Computed values

A vacancy–F defect pair (V(Hf)–F(O)) in m-HfO₂ was studied in hybrid DFT (HSE06) (remark: v_Hf(-4) may not be converged), where its binding energy (positive if they attract) (Fermi level at mid-gap) equals 1.89 eV and its binding energy (positive if they attract) (Fermi level at the conduction band's bottom) equals 1.69 eV.